DFT results

r2SCAN gives Li2BaAs2 [I4/mmm] a modulus of rigidity (Hill average) of 36.11 GPa, a Young's modulus (Voigt–Reuss–Hill average) of 83.80 GPa, a ν (Hill average) of 0.160, a longitudinal wave velocity of the polycrystalline aggregate of 4.460 km/s, an isotropic aggregate V_S of 2.837 km/s and a Debye temperature from elastic constants of 330.0 K.
SOGGA predicts that Pd2NiAu3Sn6 [C2/m] has a density of states N(E) averaged over approximately E_F ± 0.4 eV of 0.405 states/eV per atom.